Computed values

| Compound | Space group | Method | Result |
|---|---|---|---|
| HgCdTeS | I212121, orthorhombic | r2SCAN+rVV10 | mass density 6.62 g/cm3; E_hull (compound itself excluded from the hull) 78 meV/atom; energy of cohesion 2.31 eV atom⁻¹ |
| CuCd(AsO4)(OH) | Pnma, orthorhombic | r2SCAN+U | mass density 5.58 g/cm3; E_hull (compound itself excluded from the hull) -22 meV/atom |
| stannite Ag2CdGeSe4 | I-42m, tetragonal | r²SCAN | mass density 5.63 g/cm3; E_hull (compound itself excluded from the hull) 9 meV/atom; energy of cohesion 2.97 eV atom⁻¹ |
| Hf2NbAl | P4/mmm | r²SCAN | mass density 10.17 g/cm3; E_hull (compound itself excluded from the hull) 58 meV/atom; energy of cohesion 5.90 eV atom⁻¹; density of states at the Fermi level 0.90 per eV per atom |